DFT results

compound, space group, system, method, result
rhombohedral Ta3Nb3Ge2, "R32, rhombohedral", "+1.5% uniaxial strain along [0001], other dimensions held", DFT (PBEsol), average distance from each atom to its closest neighbor 2.642 Å; distance from niobium to the closest atom in its first coordination shell 2.568 Å; longest Nb–X distance (X = first-shell neighbor) 3.174 Å
CaAl2ZrO6, P4/mmm, on the lattice of SrAl2ZrO6, r2SCAN meta-GGA, average distance from each atom to its closest neighbor 1.983 Å; mean distance d_avg of the 12 nearest atoms from the Ca site 2.708 Å
KGaHg2, F-43m, on the lattice of KIn2Ga, DFT (PBEsol), average distance from each atom to its closest neighbor 3.205 Å; mean distance d_avg of the 8 nearest atoms from the Hg site 3.205 Å
monoclinic GeSi2, "C2/m, monoclinic", "+3.6% uniaxial strain along [100], other dimensions held", DFT (PBEsol), average distance from each atom to its closest neighbor 2.392 Å; distance from silicon to the closest atom in its first coordination shell 2.374 Å; longest Si–X distance (X = first-shell neighbor) 2.434 Å